Calculated properties

Compound, System, Functional, Remark, Result
non-crystalline SiO2 with 4.1 surface OH groups per square nanometer, "inhibitor layer of (dimethylamino)dimethyl(octyl)silane (bound by SiMe2(nOct)(NMe2) + H* → SiC10H23* + C2H7N), cell footprint 1.45 nm²", optB88-vdW//r²SCAN+rVV10, r2SCAN+rVV10 missed its lab check on layers' densities and losses; one patch of a glass that a learned potential made; the slab has a lower form, "ΔE per molecule added, θ = 0 → 0.7 nm⁻² -1.76 eV; ΔE per molecule added, θ = 0.7 → 1.4 nm⁻² -1.66 eV; ΔE per molecule added, θ = 1.4 → 2.1 nm⁻² -1.18 eV; ΔE per molecule added, θ = 2.1 → 2.8 nm⁻² -1.36 eV; ΔE per molecule added, θ = 2.8 → 3.4 nm⁻² -0.85 eV"
bare (001) face of In0.5Ga0.5As with the β-type centered (4×4) reconstruction, "reaction 2 As (top layer) → As2(g) + a dimer vacancy (desorption of a group V dimer) at the two atoms of one dimer (bare As and bare As), middle dimer in its block, cell area 1.38 nm²", RPBE//r²SCAN+rVV10, not checked against measurements; for the first to leave a perfect terrace; no saddle was found; one random arrangement of the alloy, activation barrier 2.88 eV
the gas-phase reaction SiH3OCH(CH3)2 → CH3CHCH2 + SiH3OH, -, ωB97M(2)//PBE0-D3(BJ), the same calculation in ωB97M-V missed its lab check on main-group barriers, "ΔH‡(298 K), single step 251.0 kJ mol⁻¹"
"amorphous WO3 slab with a surface OH density of 4.1 per nm², modeling the native oxide on tungsten", "reaction O-H* + Ru(EtCp)2 → O-Ru(EtCp)* + EtCpH (Ru(EtCp)2 = bis(ethylcyclopentadienyl)ruthenium) at a full inhibitor layer of acetic acid (bound by AcOH + OH* → C2H3O2* + H2O; 3.4 per nm²), cell footprint 1.46 nm²", r²SCAN+rVV10, "not checked against measurements; from a constrained structure, not a true saddle; one patch of a glass that a learned potential made", "transition-state energy relative to the separated reactants 2.08 eV; reaction barrier from the adsorbed state 2.98 eV; transition-state destabilization by the inhibitor (positive if raised), inhibited minus uninhibited surface at their respective best sites 2.20 eV"